Simulation summary

According to PW91, fcc Al has a density of states within about 0.2 eV of the Fermi level of 0.390 states/eV per atom and a mean Fermi velocity of 15.03 10⁵ m/s.